{"formula": "MoY3N5", "sg": "No. 12", "xc": "r2SCAN", "total magnetic moment per atom [μB/atom]": 0.00}
{"formula": "Ni2ZrCN4", "sg": "Pmm2", "xc": "r2SCAN+rVV10", "remark": "the magnetic order is undecided", "total magnetic moment per atom [μB/atom]": 0.04}
{"formula": "MnMoC", "sg": "No. 43", "xc": "r2SCAN", "total magnetic moment per atom [μB/atom]": 0.00}
{"formula": "InPdCoSc", "sg": "No. 216", "xc": "r2SCAN", "total magnetic moment per atom [μB/atom]": 0.00}
{"formula": "Fe3Ga2", "sg": "R-3m", "xc": "r2SCAN", "total magnetic moment per atom [μB/atom]": 1.31}
{"formula": "GaInZnS4", "sg": "No. 11", "xc": "r2SCAN+rVV10", "total magnetic moment per atom [μB/atom]": 0.00}
{"formula": "NiTe2", "sg": "No. 166", "xc": "r2SCAN+rVV10", "total magnetic moment per atom [μB/atom]": 0.00}
{"formula": "GaCu3Mn6", "sg": "No. 99", "xc": "r2SCAN", "total magnetic moment per atom [μB/atom]": 0.01}
{"formula": "TaTiO3", "sg": "No. 4", "xc": "r2SCAN+U", "total magnetic moment per atom [μB/atom]": 0.02}
{"formula": "CoY4Si2", "sg": "No. 12", "xc": "r2SCAN", "total magnetic moment per atom [μB/atom]": 0.09}
{"formula": "InRuCa3P4", "sg": "No. 8", "xc": "r2SCAN", "total magnetic moment per atom [μB/atom]": 0.00}
{"formula": "reidite (ZrSiO4)", "sg": "No. 88", "xc": "r2SCAN", "total magnetic moment per atom [μB/atom]": 0.00}
{"formula": "ZrPdB", "sg": "Pmmm", "xc": "r2SCAN", "total magnetic moment per atom [μB/atom]": 0.00}
{"formula": "NbNi3O6", "sg": "No. 164", "xc": "r2SCAN+U", "remark": "the magnetic order is undecided", "total magnetic moment per atom [μB/atom]": 0.00}
{"formula": "VBaO3", "sg": "No. 221", "xc": "r2SCAN", "total magnetic moment per atom [μB/atom]": 0.20}
{"formula": "pyrochlore-type WO3", "xc": "r2SCAN+U", "total magnetic moment per atom [μB/atom]": 0.00}
{"formula": "GaFeMg", "sg": "No. 62", "xc": "r2SCAN", "remark": "the magnetic order is undecided", "total magnetic moment per atom [μB/atom]": 0.79}
{"formula": "AlScP", "sg": "No. 62", "xc": "r2SCAN+rVV10", "total magnetic moment per atom [μB/atom]": 0.00}
{"formula": "NiFeEr2C2", "sg": "No. 131", "xc": "r2SCAN", "remark": "4f moments left out", "total magnetic moment per atom [μB/atom]": 0.00}
{"formula": "TiFeN", "sg": "No. 129", "xc": "r2SCAN", "total magnetic moment per atom [μB/atom]": 0.00}
{"formula": "MgSi5", "sg": "No. 143", "xc": "r2SCAN", "total magnetic moment per atom [μB/atom]": 0.00}
{"formula": "Hf2O3Se", "sg": "No. 11", "xc": "r2SCAN+rVV10", "total magnetic moment per atom [μB/atom]": 0.00}
{"formula": "AlBO3", "sg": "No. 15", "xc": "PBE0", "total magnetic moment per atom [μB/atom]": 0.00}
{"formula": "Th2SmLaO6", "sg": "No. 166", "xc": "r2SCAN0", "remark": "4f moments left out; the magnetic order is undecided", "total magnetic moment per atom [μB/atom]": 0.10}
{"formula": "Re8Ir8Cu7AgS32", "sg": "No. 121", "xc": "HSE06", "total magnetic moment per atom [μB/atom]": 0.00}
{"formula": "Mo5N4", "sg": "No. 62", "xc": "r2SCAN", "total magnetic moment per atom [μB/atom]": 0.00}
{"formula": "HfNpPa2Bi2O12", "sg": "No. 8", "xc": "HSE06", "remark": "the magnetic order is undecided", "total magnetic moment per atom [μB/atom]": 0.17}
{"formula": "YbHgI2", "sg": "P-3m1", "xc": "r2SCAN", "total magnetic moment per atom [μB/atom]": 0.00}
{"formula": "Zr3SrCS5", "sg": "No. 63", "xc": "r2SCAN", "total magnetic moment per atom [μB/atom]": 0.00}
{"formula": "CrGaGeS5", "sg": "No. 2", "xc": "r2SCAN+rVV10", "remark": "the magnetic order is undecided", "total magnetic moment per atom [μB/atom]": 0.38}
{"formula": "Li8Mn3Ge4O15", "sg": "P1", "xc": "r2SCAN+U", "total magnetic moment per atom [μB/atom]": 0.00}
{"formula": "WTa4", "sg": "No. 87", "xc": "r2SCAN", "total magnetic moment per atom [μB/atom]": 0.00}